1. MgPd2Sn2 (P4/nmm): SevenNet-0 (machine-learned potential) (remark: without LO-TO splitting) highest phonon wavenumber at q = 0 (without LO–TO splitting) 215 cm^-1
2. Ta2O5 (Pbam): r2SCAN meta-GGA (remark: doubtful: it includes the strain energy of another functional's geometry) total-energy difference E − E_Pmm2 72.24 meV per atom
3. ordered In0.5Al0.5P0.5Sb0.5 (P3m1), -2.4% biaxial (10-10) strain at constant perpendicular cell length: SevenNet-l3i5 (machine-learned potential) E_strain 12.48 meV per atom, mean in-plane stress σ∥ (positive = tensile) -3.124 GPa
4. Sc2BiTiO6 (R32): r2SCAN meta-GGA largest atomic spin magnetic moment 0.423 μ_B
5. TiSi2O6 (C2): MACE-MPA-0 (machine-learned potential) average volume per atom 15.2 Å³ per atom
6. ordered Sn0.5Ge0.5 (F-43m), at 4 GPa: GFN1-xTB (tight binding) enthalpy difference with respect to the I-4m2 structure 331.8 meV per atom
7. ZnSnO2 (Pm): rev-vdW-DF2 average nearest-neighbor distance at the 4-coordinate Zn site 2.031 Å
8. TiTaC2 (P4/mmm): SevenNet-0 (machine-learned potential) stiffness matrix element C44 97.99 GPa, Poisson's ratio (Voigt–Reuss–Hill average) 0.295, polycrystalline longitudinal sound velocity 6.851 km/s, polycrystalline transverse sound velocity 3.692 km/s, Debye temperature from elastic constants 555.8 K